Formula; Space group; Case; Method; Remark; Hole conductivity effective mass (directional harmonic mean) [m0]
SrPbTi2O6; #123; uniaxial [001] strain of -1%; WC; doubtful; 1.465